First-principles data

Task: estimate the r2SCAN result for silicon dangling bond with two Si neighbors and one O neighbor, near the interface between Si(001) and HfSiO4 (0.7 Å into the Si from interface 1, the upper (001) face of Si against HfSiO4, total charge 0, reaction: Si-H + H′2 → Si-H′ + HH′) (remark: one path at one site in one model; the same calculation in HSE06 missed its lab check).
Answer: initial-state energy relative to the isolated neutral passivated site and gas-phase H2 0.21 eV and ΔE_TS relative to a lone neutral passivated DB and H2 gas 2.33 eV

Q: What does HSE06 give for the dangling orbital on indium coordinated by two P and one O in the vicinity of the interface that Al2O3 forms with the In-terminated (001) surface of InP (0.4 Å into the InP from interface 2, the lower cation-terminated (001) face of InP against Al2O3, total charge 0, reaction: In-H + H′2 → In-H′ + HH′) (remark: one path at one site in one model; not checked against measurements)?
A: The initial-state energy relative to the isolated neutral passivated site and gas-phase H2 is 0.15 eV and the ΔE_TS relative to a lone neutral passivated DB and H2 gas is 0.84 eV.

Q: What does HISS give for a Si dangling bond back-bonded to three O atoms near the interface of SiO2 on Si0.75Ge0.25(110) strained to Si (4.3 Å into the amorphous SiO2 from interface 2, total charge 0, reaction: Si-H + H′2 → Si-H′ + HH′) (remark: one path at one site in one model; the same calculation in HSE06 missed its lab check)?
A: The initial-state energy relative to the isolated neutral passivated site and gas-phase H2 is 0.13 eV, the ΔE_TS relative to a lone neutral passivated DB and H2 gas is 2.86 eV and the FS energy vs. lone neutral passivated center and H2(g) is 0.23 eV.

Q: What does r²SCAN+rVV10 give for germanium dangling bond with two Ge neighbors and one O neighbor, near the interface between Ge(001) and Al2O3 (0.3 Å into the Ge from interface 2, the lower (001) face of Ge against Al2O3, total charge 0, reaction: Ge-H + H′2 → Ge-H′ + HH′) (remark: one path at one site in one model; not checked against measurements)?
A: The initial-state energy relative to the isolated neutral passivated site and gas-phase H2 is 0.18 eV and the FS energy vs. lone neutral passivated center and H2(g) is 0.18 eV.